| formula | space group | method | calculated band gap [eV] |
|---|---|---|---|
| monoclinic Mg2ZnS3 | Cc | r2SCAN meta-GGA | 3.60 |
| hexagonal Ti4SnC3 | P6_3/mmc | DFT (PBEsol) | 0.00 |